[optB88-vdW//rev-vdW-DF2] PF on a tetragonal MoSi2(110) surface terminated by both Mo and Si atoms (remark: the same calculation in rev-vdW-DF2 missed its lab check): formation energy w.r.t. HF(g) + PH3(g) + H2(g) = -1.41 eV
[hybrid DFT (HSE06)] O vacancy close to the Ge(001)/HfO2 interface, 1.1 Å into the amorphous HfO2 from interface 2, the lower (001) face of Ge against HfO2, at a site bonded to 1 Ge + 1 Hf, Fermi level at the VBM of Ge, against O2 molecules (remark: one site in one model; includes a wider rearrangement of the stack; a nearby site is lower; a lower state of another sort isn't counted; not converged with the cell's size; not checked against measurements): defect formation energy E_f for q = 0 = 2.93 eV